Calculated properties

compound	symmetry	case	method	remark	result
Ag2HgSiSTe3	Cm	-	DFT-LDA	-	theoretical VBM–CBM gap 0.33 eV
monoclinic C₇H₈N₄S	P2₁	biaxially strained by -2% in the (001) plane	rVV10	doubtful: the cell isn't fully relaxed	theoretical E_g^dir 2.537 eV
orthorhombic Ge1 Ir3 La4	Pmm2	-	vdW-DF-C09	doubtful: it includes the strain energy of another functional's geometry	ΔH_f -0.67 eV per atom
rhombohedral Pb7 S1 Se4 Te2	R-3m	ε_[11-20] = -0.8%, uniaxial	DFT (PBEsol)	doubtful: the gap is so narrow that the bands may be inverted	hole conductivity effective mass (directional harmonic mean) 0.103 m0
rhombohedral Ge2 Pb3 Sn2	R3m	-	PET-OMAD-S (machine-learned potential)	-	ΔH_f 0.19 eV per atom
chalcopyrite AgGaS2	I-42d	-0.8% biaxial strain in the (100) plane	HSE06 hybrid DFT	-	average electron effective mass 0.19 m0
VPdAu	Pmmm	+2% uniaxial strain along [001]	r2SCAN meta-GGA	-	longest Pd–neighbour distance in the first coordination sphere 2.910 Å; average transverse strain -0.646 %
tetragonal N2 Nb1 O4 Sr2 Ta1	P4bm	-	MS1	doubtful: it includes the strain energy of another functional's geometry	ΔH_f -2.40 eV per atom